Sr-Si co-doped wurtzite AlN with 8.33% Sr and 8.33% Si on the cation sites (stress-free, one quasi-random Al40Sr4Si4N48 cell, single domain) was studied in LDA (remark: not checked against measurements), where its e33 equals 1.42 C/m2, its e31 equals -0.49 C/m2, its e15 equals -0.45 C/m2 and its effective thin-film piezoelectric coefficient e31,f equals -0.97 C/m2.
Within harmonic transition-state theory on rev-vdW-DF2, the reaction CNH* → CN* + H* on Al/Rh-terminated RhAl(110) (remark: this method missed its lab check on barriers) is found to have a log10(k_f/s⁻¹) at 200 °C of 4.0, a log10(k_f/s⁻¹) at 300 °C of 5.5, a log10(k_f/s⁻¹) at 400 °C of 6.6 and a base-10 logarithm of the per-site reverse rate constant in s⁻¹ at 300 °C and unit coverages of 4.6.
Within r2SCAN+rVV10, one He atom on free-standing graphene with a single C vacancy (in its physisorption well) is found to have a distance along the surface normal from the sheet mid-plane of 3.09 Å, an in-plane distance from the defect centre of 0.58 Å, a net atomic charge of He from Bader analysis of 0.00 e, a distance d(He–C) from the guest He to the sheet's closest C of 3.26 Å, a maximum displacement of the membrane atoms of 0.02 Å and a total spin magnetic moment of 2 Bohr magnetons.
the reaction MoH2(cyclo[CCHCHCHCH])(Cp)* → MoH2(Cp)* + cyclo[CCHCHCHCH]* on Mo(111) was studied in harmonic transition-state theory on r2SCAN+rVV10//rev-vdW-DF2 (remark: the same calculation in rev-vdW-DF2 missed its lab check on barriers), where its log10(k_f/s⁻¹) at 200 °C equals 6.5, its log10(k_f/s⁻¹) at 300 °C equals 7.7, its log10(k_f/s⁻¹) at 400 °C equals 8.4 and its base-10 logarithm of the per-site reverse rate constant in s⁻¹ at 300 °C and unit coverages equals 5.2.